Simulation summary

Compound & Symmetry & Case & Method & Result & experiment \\
\hline
orthorhombic Pb4S2SeTe & Pmm2 & - & rev-vdW-DF2 & formation energy from the elements -0.5 eV atom⁻¹ & - \\
monoclinic Sc4InAl2GaN8 & P2/m & - & HSE03 & calculated band gap E_g 1.8 eV & - \\
tetragonal strontium barium hafnium oxide SrBaHf2O6 & P4/mmm & - & AM05 & atomic volume 14 Å3/atom & - \\
orthorhombic lithium manganese chromium fluoride Li2MnCrF7 & Imma & - & PBE+U & formation energy from the elements -3.0 eV atom⁻¹ & - \\
β-MoSi2 & P6222 & - & r2SCAN & bulk modulus K 222 GPa & MoSi2 (tetragonal, I4/mmm): bulk modulus 188.7 GPa (298 K, about 95% dense, 5.966 g/cc) \\
monoclinic B4As3Sb & Cm & (001) in-plane biaxial strain of -3% & PBEsol & unit-cell parameter a 11.13 Å; b-axis length 3.356 Å; unit cell dimension c 6.067 Å; density ρ 5.786 g cm⁻³; mean distance to the closest neighbouring atom 2.049 Å; shortest B–neighbor distance in the first coordination shell 2.017 Å & - \\
tetragonal cadmium zinc sulfide CdZnS2 & P-4m2 & uniaxial strain ε = +2% along [110] & PET-OMat-S (machine-learned potential) & strain energy E_s 1.285 meV/atom; uniaxial tensile stress (negative in compression) 0.887 GPa & - \\
orthorhombic tungsten molybdenum silicide WMoSi4 & Cmmm & - & PBE & N(E) within ~0.2 eV of E_F 0.081 states/eV per atom & - \\